{"compound": "Ti2Pd3Cu3", "space_group": "R32", "method": "DFT (r2SCAN)", "magnitude of the Pd quadrupole coupling constant [MHz]": 61.8, "highest-frequency Pd NQR line [MHz]": 17.0, "Vzz at the Cu nucleus [×10²¹ V/m²]": -4.05, "(Vxx − Vyy)/Vzz at the Cu site": 0.24, "magnitude of the Cu quadrupole coupling constant [MHz]": 21.5, "highest-frequency Cu NQR line [MHz]": 10.9}